Q: What does r²SCAN give for a (0001) slab of rhombohedral antimony [R3̄m] (film thickness 14.7 Å)?
A: The surface energy is 0.16 J/m².